Relaxed structures from a DFT study of randomly placed F atoms on W sites in W (Im-3m); 3.0 per 100 lattice sites

They can include metastable forms, forms that only their symmetry keeps from distorting, and reference structures, such as a clean host or a free molecule. Many lattices were held, and may come from another functional. Learned potentials proposed many of the starting structures, and made any amorphous part.

A periodic cell (6 F and 194 W atoms), relaxed in PBEsol with the lattice free:
200
Lattice="-3.134 -6.2811 -12.5541 3.1309 -12.5619 6.2777 -14.1214 -1.5752 4.7149" pbc="T T T"
W -4.698 -7.86 -10.994
W -6.275 -9.428 -9.424
W -3.136 -9.426 -9.414
W -6.273 -6.287 -9.422
W -3.13 -6.286 -9.429
W -1.576 -14.136 -7.854
W -1.568 -10.993 -7.86
W -14.104 -7.864 -7.875
W -7.842 -7.857 -7.858
W -1.57 -7.85 -7.852
W -4.701 -4.712 -7.855
W -7.849 -10.993 -7.821
W -4.712 -10.997 -7.844
W -10.965 -7.891 -7.756
W -4.714 -7.86 -7.846
W -6.287 -15.707 -6.278
W -3.152 -15.709 -6.289
W -12.569 -12.565 -6.292
W -9.419 -12.552 -6.274
W -6.291 -12.556 -6.262
W -3.131 -12.563 -6.288
W -15.683 -9.438 -6.29
W -12.566 -9.438 -6.324
W -9.413 -9.437 -6.252
W -6.286 -9.429 -6.267
W -3.132 -9.419 -6.285
W -12.545 -6.306 -6.302
W -9.428 -6.284 -6.295
W -6.278 -6.275 -6.288
W -3.134 -6.276 -6.281
W -7.852 -17.267 -4.732
W -4.722 -17.282 -4.708
W -1.573 -17.278 -4.715
W -14.12 -14.14 -4.703
W -10.99 -14.13 -4.715
W -7.857 -14.148 -4.73
W -4.718 -14.132 -4.718
W -1.571 -14.137 -4.716
W -14.116 -10.997 -4.709
W -10.998 -11 -4.727
W -4.702 -10.989 -4.734
W -1.571 -10.99 -4.719
W -14.114 -7.868 -4.712
W -10.979 -7.874 -4.701
W -7.849 -7.837 -4.73
W -4.711 -7.85 -4.717
W -1.557 -7.844 -4.71
W -7.834 -4.706 -4.716
W -4.703 -4.707 -4.713
W -1.549 -4.713 -4.717
F -7.852 -11.018 -3.747
W -9.426 -18.808 -3.152
W -6.269 -18.826 -3.172
W -3.145 -15.706 -3.152
W -9.432 -12.598 -3.177
W -6.263 -12.595 -3.177
W -3.139 -12.562 -3.157
W -12.558 -9.432 -3.152
W -9.434 -9.384 -3.166
W -6.248 -9.39 -3.187
W -3.128 -9.415 -3.152
W -15.681 -6.28 -3.154
W -12.55 -6.287 -3.156
W -9.416 -6.263 -3.155
W -12.546 -15.71 -3.141
W -9.415 -15.705 -3.1
W -6.289 -15.707 -3.14
W -0.014 -15.705 -3.147
W -12.548 -12.58 -3.132
W -0.011 -12.562 -3.146
W -6.278 -6.272 -3.137
W -3.134 -6.277 -3.143
W -6.281 -3.148 -3.147
W -3.143 -3.138 -3.143
W -14.133 -17.281 -1.573
W -10.98 -17.269 -1.557
W -7.867 -17.268 -1.572
W -4.71 -17.279 -1.587
W -14.128 -14.138 -1.572
W -10.976 -14.137 -1.561
W -7.849 -14.123 -1.561
W -4.707 -14.125 -1.584
W -1.581 -14.129 -1.573
W -14.114 -10.996 -1.572
W -10.971 -10.98 -1.588
W -4.734 -10.985 -1.604
W -1.581 -10.992 -1.569
W -10.97 -7.851 -1.591
W -7.841 -7.855 -1.568
W -1.571 -7.85 -1.568
W -14.11 -7.85 -1.581
W -4.716 -7.85 -1.583
W -14.111 -4.713 -1.582
W -10.975 -4.702 -1.577
W -7.854 -4.707 -1.568
W -4.723 -4.699 -1.56
W -1.623 -4.71 -1.579
W -1.553 -1.579 -1.575
W -7.828 -10.977 -1.508
W -9.42 -3.145 -0.074
W -12.545 -18.858 -0.009
W -12.564 -15.713 -0.022
W -6.278 -15.714 -0.031
W -3.143 -15.71 -0.007
W 0 -15.699 -0.006
W -12.544 -12.569 -0.006
W -6.259 -12.557 0
W -3.181 -12.585 -0.038
W -0.003 -12.566 -0.008
W -9.409 -12.548 -0.029
W -12.548 -9.424 -0.006
W -9.418 -9.419 0.007
W -6.259 -9.419 0
W -3.18 -9.389 -0.043
W -0.006 -9.437 -0.005
W -12.525 -6.28 -0.002
W -9.412 -6.29 0.011
W -6.287 -6.267 0.004
W -3.142 -6.269 -0.005
W 0.035 -6.321 0.021
W -6.293 -3.133 0.017
W -3.133 -3.142 -0.006
W 0.025 -3.109 0.025
F -9.433 -15.682 0.971
W -11.015 -17.311 1.526
W -7.825 -17.32 1.529
W -11.01 -14.109 1.526
W -7.813 -14.095 1.521
W -14.079 -7.886 1.545
W -14.094 -4.686 1.534
W -4.698 -1.571 1.54
W -4.724 -14.14 1.564
W -1.588 -14.125 1.557
W 1.571 -14.137 1.567
W -14.119 -11.008 1.567
W -10.967 -10.998 1.562
W -7.81 -10.98 1.576
F -3.739 -10.971 1.552
W -1.525 -10.991 1.57
W -11.005 -7.859 1.571
W -7.845 -7.855 1.573
W -1.581 -7.854 1.562
W -4.731 -7.833 1.569
W -11.042 -4.762 1.598
W -7.858 -4.724 1.592
W -4.718 -4.702 1.575
W -1.562 -4.713 1.557
F -9.336 -3.08 2.045
F -7.825 -1.562 2.67
W -12.547 -15.709 3.124
W -6.286 -15.709 3.106
W -12.547 -12.575 3.127
W -9.407 -12.569 3.121
W -6.26 -12.562 3.121
W -0.009 -12.564 3.136
W -12.532 -9.449 3.14
W -9.417 -9.423 3.136
W -6.254 -9.424 3.14
W -0.008 -9.427 3.127
F -13.517 -6.345 3.138
W -6.304 -6.264 3.135
W -3.151 -6.266 3.128
W -0.013 -6.285 3.138
W -6.261 -3.152 3.124
W -12.543 -3.141 3.149
W -9.408 -15.704 3.19
W -3.181 -12.597 3.168
W -3.185 -9.387 3.171
W -9.456 -6.301 3.153
W -10.974 -14.143 4.704
W -7.834 -14.126 4.694
W -4.717 -14.136 4.729
W -1.591 -14.128 4.701
W -10.977 -11.016 4.703
W -7.841 -10.999 4.707
W -4.736 -11.002 4.716
W -1.6 -11.001 4.707
W 1.561 -10.995 4.695
W -10.998 -7.865 4.703
W -7.833 -7.862 4.703
W -1.596 -7.852 4.704
W -4.717 -7.845 4.706
W -10.994 -4.712 4.652
W -7.857 -4.711 4.692
W -9.414 -15.708 6.293
W -12.551 -12.569 6.274
W -9.408 -12.568 6.284
W -6.27 -12.576 6.304
W -3.161 -12.576 6.308
W -0.002 -12.565 6.264
W -12.559 -9.43 6.275
W -9.424 -9.424 6.264
W -6.294 -9.422 6.29
W -12.535 -6.287 6.277
W -10.988 -14.13 7.843
W -10.983 -10.996 7.846
W -7.841 -10.993 7.85
W -7.857 -14.124 7.864
W -9.407 -12.569 9.421
W -10.992 -14.129 10.979

A periodic cell (6 F and 194 W atoms), relaxed in PBEsol with the lattice free:
200
Lattice="0.0091 -6.2736 -12.5511 -12.564 -6.2738 3.1471 -6.2823 12.5571 -6.2759" pbc="T T T"
W -7.828 4.732 -17.244
W -15.688 0.013 -15.679
W -6.263 0.007 -15.679
W -3.136 -0.008 -15.661
W -12.553 3.139 -15.685
W -9.402 3.144 -15.684
W -6.266 3.186 -15.69
F -6.241 7.246 -15.59
W -17.252 -1.554 -14.11
W -14.099 -1.579 -14.119
W -10.988 -1.579 -14.111
W -7.853 -1.57 -14.14
W -17.231 1.538 -14.139
W -14.102 1.567 -14.112
W -10.969 1.568 -14.118
W -7.833 1.566 -14.12
W -4.702 1.592 -14.15
W -10.995 4.71 -14.114
W -7.839 4.73 -14.122
F -4.712 -1.47 -13.139
W -6.317 -3.169 -12.564
W -3.081 -3.194 -12.561
W -9.421 -3.136 -12.597
W -6.295 0.018 -12.589
W -3.109 0.033 -12.589
W -9.403 3.152 -12.559
W -6.271 3.151 -12.558
W -6.271 9.393 -12.554
W -12.54 -6.271 -12.535
W -15.693 -3.116 -12.529
W -12.542 -3.136 -12.517
W -15.671 -0.017 -12.549
W -12.543 0.003 -12.537
W -9.414 0.006 -12.543
W -15.694 3.125 -12.545
W -12.543 3.141 -12.543
W -9.411 6.277 -12.545
W -6.269 6.253 -12.519
W -14.108 -7.853 -10.987
W -10.983 -7.859 -10.977
W -7.843 -7.858 -10.983
W -4.709 -7.846 -10.98
W -14.132 -4.709 -10.975
W -7.804 -4.732 -10.969
W -4.708 -4.697 -10.998
W -1.612 -4.709 -11.04
W -14.11 -1.571 -10.973
W -1.566 -1.568 -10.995
W -17.273 -1.543 -10.971
W -7.806 -1.515 -10.966
W -14.107 1.571 -10.97
W -10.962 1.581 -10.98
W -7.817 1.584 -11
W -4.71 1.569 -10.993
W -14.127 4.712 -10.982
W -10.975 4.707 -10.97
W -7.849 4.696 -10.961
W -4.704 4.698 -10.952
W -7.847 7.841 -10.967
W -11 -4.737 -10.932
W -4.703 -1.558 -10.922
W -10.972 -1.528 -10.921
W -17.228 1.527 -10.945
F -9.515 -3.147 -10.354
W -12.538 -9.428 -9.402
W -9.413 -9.428 -9.404
W -12.543 -6.273 -9.41
W -9.407 -6.294 -9.394
W -6.271 -6.277 -9.415
W -3.14 -6.292 -9.419
W -15.704 -3.117 -9.409
W -12.569 -3.131 -9.379
W -6.271 -3.142 -9.404
W -3.135 -3.146 -9.409
W -15.691 0.003 -9.412
W -12.53 0.01 -9.404
W -9.358 0.016 -9.403
W -6.282 0.008 -9.401
W -3.128 -0.001 -9.413
W -15.703 3.135 -9.418
W -12.554 3.146 -9.411
W -9.398 3.144 -9.421
W -6.287 3.125 -9.394
W -3.129 3.121 -9.411
W -12.544 6.272 -9.405
W -9.412 6.271 -9.397
W -6.278 6.269 -9.396
W -6.274 9.407 -9.413
W -10.976 -4.699 -7.86
W -7.853 -4.701 -7.865
W -7.833 -1.582 -7.876
W -14.125 1.568 -7.851
W -10.984 -7.855 -7.836
W -7.844 -7.86 -7.834
W -1.586 -4.754 -7.821
W -14.139 -4.712 -7.841
W -4.702 -4.71 -7.844
W -14.136 -1.563 -7.828
W -10.987 -1.554 -7.842
W -4.698 -1.565 -7.843
W -1.559 -1.577 -7.849
W -17.255 1.566 -7.818
W -11.084 1.595 -7.822
F -8.942 1.593 -7.784
W -4.726 1.564 -7.844
W -17.263 4.697 -7.835
W -14.132 4.706 -7.837
W -10.975 4.695 -7.822
W -7.86 4.727 -7.847
W -4.686 4.705 -7.827
W -4.763 7.844 -7.835
W -10.989 7.853 -7.847
W -7.849 7.852 -7.831
W -12.556 -9.363 -6.269
W -12.548 -6.264 -6.285
W -9.414 -6.275 -6.276
W -6.284 -6.269 -6.278
W -12.544 -3.147 -6.276
W -9.418 -3.141 -6.308
W -6.279 -3.146 -6.281
W -3.128 -3.144 -6.282
W -15.659 -0.03 -6.286
W -12.561 -0.004 -6.271
W -9.396 -0.027 -6.278
W -6.305 0.001 -6.295
W -3.135 0.003 -6.273
W -12.549 3.134 -6.259
F -8.326 3.13 -6.257
W -6.188 3.127 -6.276
W -3.12 3.136 -6.274
W -15.66 3.167 -6.296
W -15.699 6.285 -6.272
W -12.554 6.278 -6.276
W -9.438 6.285 -6.264
W -6.282 6.274 -6.267
W -9.405 9.424 -6.264
W -6.275 9.419 -6.264
W -6.277 12.541 -6.289
W -10.985 -7.848 -4.701
W -14.124 -4.707 -4.698
W -10.981 -4.705 -4.704
W -7.846 -4.704 -4.705
W -4.705 -4.707 -4.707
W -14.094 -1.589 -4.704
W -10.984 -1.562 -4.708
W -7.852 -1.563 -4.724
W -4.721 -1.561 -4.725
W -1.563 -1.575 -4.714
F -15.09 1.506 -4.717
W -11.01 1.569 -4.711
W -7.864 1.564 -4.678
W -4.712 1.577 -4.705
W -1.571 1.574 -4.699
W -17.255 4.698 -4.705
W -14.114 4.707 -4.7
W -10.979 4.683 -4.718
W -7.89 4.705 -4.689
W -4.708 4.707 -4.683
W -14.123 7.837 -4.704
W -7.834 7.836 -4.691
W -4.694 7.835 -4.705
W -10.981 7.856 -4.705
W -12.556 -6.281 -3.138
W -9.408 -6.275 -3.132
W -12.554 -3.141 -3.128
W -9.417 -3.131 -3.148
W -6.28 -3.136 -3.143
W -3.138 -3.143 -3.14
W -15.659 -0.014 -3.105
W -12.575 0.008 -3.142
W -9.416 0.014 -3.146
W -6.285 -0.001 -3.148
W -3.14 -0.011 -3.145
W -12.581 3.123 -3.15
W -9.457 3.137 -3.129
W -3.147 3.143 -3.124
W -15.692 3.182 -3.079
W -6.28 3.159 -3.115
W -12.545 6.277 -3.138
W -9.423 6.266 -3.144
W -10.989 -4.711 -1.57
W -7.844 -4.707 -1.567
W -14.138 -1.559 -1.561
W -10.997 -1.561 -1.575
W -7.858 -1.566 -1.575
W -4.704 -1.573 -1.575
W -1.563 -1.574 -1.577
W -11.001 1.563 -1.558
W -7.85 1.571 -1.572
W -4.714 1.567 -1.581
W -1.57 1.566 -1.587
W -14.117 1.573 -1.533
W -12.557 -6.281 0.006
W -12.55 -3.139 -0.001
W -9.412 -3.139 0
W -6.269 -3.139 -0.003
W -9.419 0.005 0.006
W -6.286 -0.009 0.002
W -3.14 -0.019 -0.002
W -10.987 -4.715 1.563

A periodic cell (6 F and 194 W atoms), relaxed in PBEsol with the lattice free:
200
Lattice="-0.0079 12.5505 6.282 -0.0039 6.2714 -12.5563 -15.7132 0.0099 0" pbc="T T T"
W -14.154 7.834 -10.989
W -11.007 7.835 -10.989
W -7.858 7.834 -10.992
W -4.717 7.849 -10.982
W -1.576 7.842 -10.981
W -12.568 6.26 -9.415
W -9.436 6.27 -9.417
W -6.295 6.272 -9.411
W -3.147 6.252 -9.425
W -0.009 6.254 -9.425
W -12.582 9.403 -9.421
W -9.432 9.403 -9.415
W -6.288 9.405 -9.423
W -3.144 9.399 -9.423
W -0.005 9.397 -9.423
W -12.562 12.536 -9.418
W -9.432 12.532 -9.419
W -14.15 4.696 -7.857
W -1.599 4.674 -7.875
W -1.577 7.83 -7.852
W -14.153 10.987 -7.857
W -7.859 10.974 -7.852
W -4.705 10.981 -7.867
W -1.569 10.971 -7.854
W -14.148 14.122 -7.855
W -11.002 14.121 -7.862
W -7.862 14.121 -7.863
W -4.714 14.105 -7.868
W -10.992 4.687 -7.845
W -7.874 4.694 -7.846
W -4.688 4.744 -7.837
W -14.146 7.838 -7.849
W -11.002 7.842 -7.846
W -7.858 7.843 -7.842
W -4.722 7.851 -7.845
W -11.004 10.976 -7.844
W -1.573 14.085 -7.845
W -6.202 3.155 -6.291
W -3.146 6.248 -6.283
W -0.016 6.245 -6.293
W -12.572 6.265 -6.285
W -9.431 6.266 -6.275
W -6.276 6.254 -6.284
W -15.708 9.406 -6.289
W -12.569 9.406 -6.279
W -9.42 9.418 -6.271
W -6.29 9.41 -6.275
W -3.15 9.408 -6.28
W -12.578 12.544 -6.279
W -9.431 12.547 -6.275
W -6.286 12.53 -6.283
W -3.138 12.528 -6.281
W -0.008 12.542 -6.263
W -15.721 15.69 -6.272
W -12.577 15.684 -6.286
W -9.429 15.675 -6.277
W -6.284 15.671 -6.265
W -3.134 15.676 -6.272
W -4.632 14.016 -4.809
W -4.72 17.286 -4.75
W -14.143 4.698 -4.716
W -10.995 4.694 -4.717
W -7.86 4.691 -4.724
W -4.732 4.655 -4.719
W -1.539 4.652 -4.739
W -14.141 7.831 -4.709
W -10.996 7.848 -4.713
W -7.854 7.845 -4.705
W -4.722 7.822 -4.715
W -1.575 7.823 -4.713
W -1.555 10.949 -4.715
W -14.143 10.976 -4.708
W -11.006 10.982 -4.699
W -7.845 11.006 -4.692
W -4.724 10.97 -4.71
W -14.146 14.115 -4.702
W -11.021 14.115 -4.713
W -7.904 14.098 -4.721
W -1.58 14.11 -4.707
W -14.151 17.248 -4.71
W -1.61 17.23 -4.699
W -11.011 17.255 -4.714
W -7.878 17.258 -4.714
W -12.57 3.143 -3.153
W -6.302 3.119 -3.154
F -3.088 4.1 -3.188
W -15.715 6.253 -3.156
W -12.559 6.266 -3.152
W -6.294 6.257 -3.157
W -3.153 9.402 -3.154
F -5.995 13.64 -3.154
W -9.476 15.688 -3.152
W -15.697 3.118 -3.138
W -9.442 3.164 -3.135
W -9.429 6.273 -3.146
W -3.154 6.318 -3.149
W -15.709 9.399 -3.146
W -12.576 9.407 -3.143
W -9.42 9.421 -3.142
W -6.287 9.44 -3.137
W -15.707 12.539 -3.13
W -9.417 12.544 -3.125
W -3.076 12.467 -3.139
W -12.564 12.551 -3.131
F -4.275 15.379 -3.126
W -12.591 15.678 -3.135
W -0.048 15.667 -3.142
W -6.426 15.779 -3.121
W -14.128 1.566 -1.579
W -11 1.562 -1.58
W -7.868 1.561 -1.591
W -4.711 1.588 -1.578
W -1.576 1.583 -1.578
W -14.141 4.711 -1.567
W -11.005 4.702 -1.565
W -7.868 4.702 -1.572
W -14.138 7.844 -1.56
W -10.996 7.844 -1.576
W -7.863 7.849 -1.57
W -4.717 7.832 -1.578
W -1.575 7.804 -1.589
W -1.561 10.932 -1.556
W -14.143 10.97 -1.561
W -7.845 11.024 -1.58
W -4.714 10.965 -1.563
W -14.143 14.105 -1.565
W -11.012 14.105 -1.563
W -1.58 14.103 -1.585
W -4.753 4.687 -1.529
W -1.551 4.662 -1.533
W -11.021 10.959 -1.544
W -4.641 13.995 -1.473
W -7.984 14.116 -1.45
W -12.575 3.132 -0.004
W -9.429 3.132 -0.007
W -6.28 3.13 -0.007
W -3.144 3.118 0.007
W -0.004 3.123 -0.003
W -12.562 6.263 -0.009
W -9.424 6.267 -0.004
W -6.288 6.262 -0.018
W -3.133 6.273 0
W -0.007 6.27 -0.007
W -15.701 9.366 -0.024
W -12.558 9.413 0.022
W -9.424 9.424 0.004
W -6.295 9.42 -0.006
W -3.196 9.382 -0.047
W -9.507 12.442 0.04
W -12.587 12.541 0.019
W -3.145 12.533 0.014
W -6.292 12.551 0.011
W -0.035 12.551 0.005
F -9.065 15.234 -0.024
W -3.125 15.648 -0.016
W -15.719 15.684 -0.005
W -12.568 15.691 -0.006
W -10.996 7.835 1.549
F -1.501 8.778 1.55
W -14.17 10.964 1.547
W -11.013 14.129 1.545
W -7.917 14.154 1.542
W -14.149 4.707 1.567
W -11.001 4.703 1.569
W -7.858 4.698 1.564
W -4.708 4.708 1.577
W -1.568 4.736 1.571
W -14.122 7.822 1.566
W -4.723 7.826 1.558
W -7.857 7.85 1.563
W -7.848 10.98 1.575
W -4.712 10.959 1.576
W -1.573 11.024 1.577
W -14.148 14.109 1.563
W -4.712 14.123 1.592
W -1.582 14.13 1.584
F -11.053 10.996 2.533
W -15.71 6.292 3.128
W -6.293 6.268 3.133
W -3.129 6.29 3.126
W -12.599 9.386 3.1
W -9.395 9.383 3.107
W -6.287 9.406 3.142
W -6.271 12.549 3.136
W -0.013 12.54 3.141
W -12.595 12.58 3.091
W -9.393 12.604 3.099
W -3.141 12.58 3.14
W -15.708 9.376 3.162
W -3.174 9.386 3.174
W -14.156 10.976 4.687
W -7.859 10.983 4.703
W -4.71 10.964 4.687
W -1.58 10.965 4.699
W -11.006 10.99 4.758
W -12.588 12.546 6.273
W -9.439 12.548 6.269
W -6.278 12.55 6.275
W -3.151 12.544 6.271
W -0.028 12.538 6.273
